Formula  Case  Functional  Remark  Lower limit on log10 of the uptake rate on Cl-terminated Si normalized to that on SiO₂ at 250 °C  Lower limit on log10 of the uptake rate on Cl-terminated Si normalized to that on SiO₂ at 400 °C  Lower limit on log10 of the uptake rate on Cl-terminated Si normalized to that on SiO₂ at 550 °C  Upper limit on the base-10 logarithm of the ratio of precursor uptake rates on chlorine-passivated silicon versus SiO₂ at 250 °C  Upper limit on the base-10 logarithm of the ratio of precursor uptake rates on chlorine-passivated silicon versus SiO₂ at 400 °C  Upper limit on the base-10 logarithm of the ratio of precursor uptake rates on chlorine-passivated silicon versus SiO₂ at 550 °C
Si(100)-(2×1) with Cl-Si-Si-Cl dimers versus OH-terminated amorphous SiO₂ (4.1 groups/nm²)  initial uptake of SnCl4 with no inhibitor, under 10 Pa of precursor  transition-state theory on r2SCAN+rVV10 (no better than guessing on published processes)  this method missed its lab check on sticking probabilities; first steps on ideal surfaces, not a film's selectivity; one patch of a glass that a learned potential made; the limits are for a further step that takes 1 s or no time; the slab has a lower form; this approach missed its lab check on selectivity; uptake on Cl-terminated Si is rough; uptake on SiO2 may be too low  -24.5  -21.8  -20.1  -16.5  -12.6  -10.1